Computed values

Within r2SCAN+rVV10, a near-interface O dangling-bond defect (O bonded to two Hf) with additional H in a-HfO2/monolayer WS2 (distance from interface 2 into the amorphous HfO2: 1.2 Å) (remark: one site in one model; shallow levels aren't counted; a lower structure may be missing) is found to have an energetically favoured defect charge q throughout the energy gap of single-layer WS2 of 0.00 e.